Simulation summary

DD-PBE0 run on LiCaBr₃ (space group R3c) finished: theoretical band-gap energy = 7.25 eV